Calculated properties

Na$_{3}$N in P4/nmm; r2SCAN+rVV10; ΔH$_{f}$: 0.0 eV atom⁻¹